Simulation summary

Crystal, Symmetry, Functional, Remark, Calculated onset above band gap [eV], Onset of direct absorption at 10 per μm [eV], Direct absorption at 589 nm [per μm], Efficiency of an ideal solar cell 0.5 μm thick by direct absorption [%]
Zn2PdO4, Imma, r²SCAN shifted to the HSE06 gap, -, 0.98, 3.38, 0.00, 7.3
GaTa2V2Se8, Imm2, r²SCAN shifted to the HSE06 gap, -, 0.27, 1.77, 9.7, 22.3
Pb3Yb4O12, P-1, r²SCAN shifted to the HSE06 gap, -, 0.11, 3.37, 0.00, 9.5
CsAu2AsSe4, I222, r²SCAN+rVV10 shifted to the HSE06 gap, -, 0.49, 2.37, 4.4, 19.3
Ti7Cl16, P2_1/c, r²SCAN+U shifted to the HSE06 gap, -, 0.20, 1.28, 0.94, 21.8
Rb6PuO6, R-3, r²SCAN shifted to the HSE06 gap, -, 0.09, 4.11, 0.00, 3.0
CdBrCl2, P-1, r²SCAN+rVV10 shifted to the HSE06 gap, -, 1.16, 6.32, 0.00, 3.7
BaZnF6, R-3m, r²SCAN shifted to the HSE06 gap, -, 0.15, 2.24, 2.5, 20.8
SrAg2SiS4, I222, r²SCAN shifted to the HSE06 gap, -, 1.31, 3.63, 0.00, 4.2
AlSiAs3, Pnma, r²SCAN shifted to the HSE06 gap, -, 1.14, 2.40, 7.1, 4.5
C8H12Cl2N6O4, C2/c, r²SCAN+rVV10 shifted to the HSE06 gap, -, 0.07, 2.59, 0.00, 9.9
Er4O3Br4, Pmm2, r²SCAN+rVV10 shifted to the HSE06 gap, 4f levels left out, 0.57, 2.42, 0.00, 12.9
Li6Pd2O7, P-1, r²SCAN shifted to the HSE06 gap, -, 0.18, 2.74, 0.00, 9.3
KLiIn2O4, Cmcm, r²SCAN shifted to the HSE06 gap, -, 0.33, 4.06, 0.00, 5.1
Rb4AgAuBi2, C2/m, r²SCAN+rVV10 shifted to the HSE06 gap, -, 0.57, 2.15, 4.6, 18.2
TlDySe2, R-3m, r²SCAN+rVV10 shifted to the HSE06 gap, 4f levels left out, 1.09, 3.34, 0.00, 4.4
C10H8Br2N2Pb, C2/c, r²SCAN+rVV10 shifted to the HSE06 gap, -, 0.39, 4.03, 0.00, 3.8
SrAl2C2, P-3m1, r²SCAN shifted to the HSE06 gap, -, 1.02, 2.22, 0.00, 8.5
FeSb2O4, P4_2/m, r²SCAN+U shifted to the HSE06 gap, -, 1.18, 3.39, 0.68, 13.7
Tl2SiSeS2, P-1, r²SCAN+rVV10 shifted to the HSE06 gap, -, 0.39, 3.02, 0.00, 6.8
EuBi2O4I, P4/mmm, r²SCAN shifted to the HSE06 gap, -, 0.07, 3.66, 0.00, 12.7
LiMnNpS4, C2/c, r²SCAN shifted to the HSE06 gap, -, 0.09, 1.16, 19, 27.1
CsTl2TiBr6, C2/m, r²SCAN+U+rVV10 shifted to the HSE06 gap, -, 1.08, 3.85, 0.00, 1.2
CaTcO4, I4_1/a, r²SCAN shifted to the HSE06 gap, -, 0.27, 2.83, 6.6, 13.2